Simulation summary

At the DFT (r2SCAN) level, Ca2Ni4ZnSn3 (space group P-4m2) shows an electric field gradient (EFG) V_zz at calcium nuclei of 0.21 ×10²¹ V/m², an EFG asymmetry parameter η at the Ca site of 0.98, a magnitude of the Ca quadrupole coupling constant of 0.210 MHz, a max. NQR freq. (Ca) of 0.040 MHz, an electric field gradient (EFG) V_zz at zinc nuclei of 3.15 ×10²¹ V/m² and an EFG asymmetry parameter η at the Zn site of 0.00.